First-principles data

We ran PBEsol on AgAu3O6 [P1] and found that its harmonic mean of the directional hole effective masses is 2.226 m0 and its alloy formation enthalpy from the Fdd2 parent compounds Ag2O3 and Au2O3 is -10.09 meV per atom.
We ran r2SCAN on CsK2NaAu2As2 [Pm, no. 6] and found that its harmonic mean of the directional hole effective masses is 3.342 m0.
We ran PBEsol on Ca2Ti3PbO10 [P-1, no. 2] and found that its harmonic mean of the directional hole effective masses is 4.311 m0 and its alloy formation enthalpy from the P-1 parent compounds CaTi2O5 and CaPb2O5 is 10.56 meV per atom.
When KRbAsOF5 [Imm2, no. 44] is calculated with r2SCAN (remark: doubtful), the harmonic mean of the directional hole effective masses is 3.462 m0.
When Cs2Cu2SSe [Amm2, no. 38] is calculated with PBEsol (remark: doubtful), the harmonic mean of the directional hole effective masses is 0.504 m0.
We ran PBEsol on BeZnS2 [Pmn21, no. 31] (remark: doubtful) and found that its harmonic mean of the directional hole effective masses is 0.711 m0.
When Ca2NbN3 [C2/c, no. 15] is calculated with TPSS, the harmonic mean of the directional hole effective masses is 0.562 m0.
When Cs2KRbTe6 [Cm] is calculated with r2SCAN (remark: doubtful), the harmonic mean of the directional hole effective masses is 1.235 m0.
When Sr3As2 [Immm] is calculated with r2SCAN+rVV10 (remark: doubtful: the gap is so narrow that the bands may be inverted), the harmonic mean of the directional hole effective masses is 0.737 m0.
When In3GaScAlP6 [C2, no. 5] is calculated with PBEsol, the harmonic mean of the directional hole effective masses is 0.413 m0, the median optical transition energy is 3.737 eV and the alloy formation enthalpy from the C222 parent compounds In3GaAl2P6 and In3GaSc2P6 is 1.259 meV per atom.
We ran rev-vdW-DF2 on SrPb2O2BrCl [P-1, no. 2] (remark: doubtful) and found that its harmonic mean of the directional hole effective masses is 3.167 m0.
We ran PBEsol on Pb3ZnSSe3 [Amm2, no. 38] (remark: doubtful: the gap is so narrow that the bands may be inverted) and found that its harmonic mean of the directional hole effective masses is 0.190 m0.
When Cs2K2ZnBiSb [R3m, no. 160] is calculated with LDA, the harmonic mean of the directional hole effective masses is 1.198 m0 and the alloy formation enthalpy from the R-3m parent compounds Cs2K2ZnSb2 and Cs2K2ZnBi2 is 0.685 meV per atom.
When Ba4SbTe2Cl [I4/mmm, no. 139] is calculated with r2SCAN, the harmonic mean of the directional hole effective masses is 0.411 m0.
We ran r2SCAN on MnZnGa4O8 [F-43m] (remark: doubtful) and found that its harmonic mean of the directional hole effective masses is 3.557 m0.
We ran r2SCAN on a two-dimensional crystal of HfSSe [C2/m, no. 12] (2 layers) and found that its harmonic mean of the directional hole effective masses is 0.213 m0.